{"formula": "tetragonal Mn2HfAs2", "sg": "No. 139", "case": "(110)-plane biaxial strain: -0.5%", "xc": "DFT-HSE06", "cell volume per atom [Å^3/atom]": 14.4}